Calculated properties

## orthorhombic La2CoO4 (space group Cmce), S substituting for O (6-fold site), 1 in 16
HSE03 results
largest local magnetic moment (spin contribution): 2.615 μ_B

## Al5As4In2P3 (space group R3m), Si at the P position (Si_P) (next to 4 Al), 1 out of 9
r²SCAN+D3(BJ)-ATM results
largest local magnetic moment (spin contribution): 0.166 μ_B

## Ag2BaF8Ir (space group P2/m)
HSE06 hybrid DFT results
largest local magnetic moment (spin contribution): 0.625 μ_B

## CrIn2O6Sc (space group R3)
WC results
largest local magnetic moment (spin contribution): 2.581 μ_B